Relaxed structures from a DFT study of Ga on Si's site next to interstitial Li in SiO2 (P3221)

They can include metastable forms, forms that only their symmetry keeps from distorting, and reference structures, such as a clean host or a free molecule. Many lattices were held, and may come from another functional. Learned potentials proposed many of the starting structures, and made any amorphous part.

A supercell with the defect (1 Ga, 1 Li, 96 O and 47 Si atoms, charge -1, net moment 1 μB), relaxed in HSE06:
145
Lattice="-12.2981 4.2602 0 -2.4596 -12.7805 0 7.3788 4.2602 10.8321" pbc="T T T"
Si -6.022 -10.512 0.023
Si -8.473 -6.291 0.022
Si -1.225 -2.073 0.013
Si -11.011 -2.038 0
Si -6.088 -2.001 0.007
Ga -13.509 -5.83 0.08
O -11.713 -5.878 0.519
O -6.991 -6.026 0.607
O -2.14 -6.03 0.627
O -12.052 2.51 0.619
O -7.088 2.512 0.631
O -4.588 -10.297 0.695
O -4.644 -1.762 0.68
O -9.571 -1.723 0.656
O -9.57 1.813 1.105
O -4.626 1.8 1.144
O -9.389 -6.807 1.243
O -4.568 -6.774 1.188
O -11.993 -2.527 1.18
O -7.109 -2.471 1.159
O -2.209 -2.483 1.203
O -2.222 -11.431 1.36
Si -10.916 -6.481 1.73
Si -6.037 -6.54 1.799
Si -1.156 -6.524 1.802
Si -8.56 -2.219 1.81
Si -11.004 2.033 1.782
Si -6.078 2.03 1.787
Si -3.603 -10.856 1.877
Si -3.674 -2.287 1.855
O -11.549 -7.853 2.331
O -6.579 -7.919 2.428
O -4.158 -3.698 2.45
O -11.504 0.65 2.423
O -6.586 0.641 2.427
O -1.684 -7.852 2.522
O -9.047 -3.603 2.464
O -1.939 0.652 2.509
O -1.079 -5.359 2.923
O 1.323 -1.084 2.906
O -3.523 -9.698 3.017
O -10.834 -5.462 3.006
O -6.018 -5.437 2.981
O -8.488 -1.079 2.951
O -6.016 3.144 2.952
O -3.644 -1.224 3.06
Si -10.04 4.36 3.488
Si -7.516 -8.517 3.597
Si -2.625 -8.526 3.638
Si -9.957 -4.274 3.616
Si -5.09 -4.295 3.629
Si -0.133 -4.248 3.585
Si -7.522 0.038 3.596
Si -2.751 -0.035 3.69
O -1.056 -3.103 4.232
O -8.418 1.206 4.244
O 1.353 1.22 4.204
O -8.415 -7.363 4.265
O -3.592 -7.405 4.283
O -10.916 -3.146 4.256
O -6.004 -3.131 4.255
O -3.716 1.042 4.387
O -9.117 3.725 4.645
O 0.804 -4.891 4.728
O -6.592 -0.627 4.726
O -4.11 3.618 4.735
O -1.681 -9.089 4.826
O -4.17 -4.91 4.801
O -8.998 -4.85 4.784
O -1.745 -0.638 4.801
Si -8.545 2.398 5.328
Si -3.651 -6.292 5.445
Si 1.309 -6.27 5.395
Si -8.514 -6.246 5.421
Si -6.079 -1.993 5.402
Si -1.19 -2.016 5.417
Si 1.289 2.283 5.409
Si -3.685 2.244 5.456
O -7.094 2.829 5.902
O -7.076 -6.015 6.102
O -2.193 -6.03 6.078
O -9.549 -1.769 6.062
O -4.631 -1.73 6.05
O 0.246 -1.738 6.082
O -2.221 2.431 6.095
O 2.735 2.499 6.091
O 0.284 -6.757 6.54
O -2.202 -2.588 6.529
O -7.093 -2.492 6.547
O 2.746 -2.359 6.49
O 0.275 1.749 6.545
O -4.643 -6.808 6.609
O -4.732 1.862 6.615
O -7.088 6.041 6.56
Si -6.239 2.148 7.096
Si -1.154 -6.507 7.213
Si -3.635 -2.272 7.205
Si -8.529 -2.24 7.226
Si 1.31 -2.215 7.194
Si -1.165 1.976 7.227
Si 3.762 1.999 7.224
Si -6.089 -6.54 7.267
O -7.061 0.825 7.436
O -4.207 -3.633 7.826
O 0.845 -3.619 7.839
O -1.652 -7.883 7.883
O -9.044 -3.634 7.869
O -1.613 0.601 7.917
O 3.263 0.624 7.89
O -4.209 4.864 7.883
O -3.46 -1.162 8.345
O -5.991 -5.451 8.439
O -1.033 -5.378 8.355
O 3.826 -5.394 8.383
O 1.375 -1.119 8.374
O -6.139 3.129 8.377
O -1.075 3.134 8.35
O 3.857 3.109 8.4
Si -7.494 0.095 8.828
Si 2.326 -8.519 9.021
Si -0.08 -4.253 9.006
Si -5.115 -4.204 9.039
Si 2.326 -0.011 9.044
Si -5.141 4.208 9.024
Si -0.146 4.264 9.017
Si -2.569 -0.042 9.057
O -6.142 -0.294 9.531
O 1.41 -7.409 9.719
O -6.113 -3.183 9.71
O -1.019 -3.135 9.675
O 3.832 -3.15 9.658
O -3.478 1.125 9.677
O 1.394 1.131 9.694
O -6.081 5.331 9.708
O -1.083 5.393 9.671
O -4.088 -4.855 10.124
O 0.863 -4.893 10.146
O -1.625 -0.654 10.212
O 3.251 -0.651 10.196
O -4.204 3.578 10.169
O 0.79 3.631 10.17
O 5.762 3.614 10.169
Li -7.245 -4.077 10.824
Si 3.787 -2.047 10.817
Si -1.154 6.556 10.791
